{"compound": "Na3AuSe2", "space_group": "R-3c", "method": "PBEsol+D3(BJ)", "formation energy [eV/atom]": -0.82}